DFT results

Pca2₁ HfO2 with 12.5% In on cation sites, compensated by vacancies on 3.12% of O sites, zero stress, one Hf28In4O62 special quasirandom structure (SQS) / LDA (remark: not checked against measurements) / K_VRH 220 GPa / shear modulus (Voigt–Reuss–Hill average) 100 GPa
free-standing (110) film of 14 cation layers cut from zinc blende (F-43m) ZnO, hkl relative to a 4.5 Å × 4.5 Å × 4.5 Å cell, unpassivated / r²SCAN on r²SCAN+rVV10 geometries (remark: not checked against measurements) / γ_surf (mean of both faces) 1.15 J m⁻² / energy difference ΔE relative to the bulk P63mc wurtzite polymorph 167.7 meV per cation / energy of the crystal that it was cut from relative to the bulk wurtzite (P63mc) phase 17.6 meV per cation / magnitude of the vacuum potential step across the slab 0.00 eV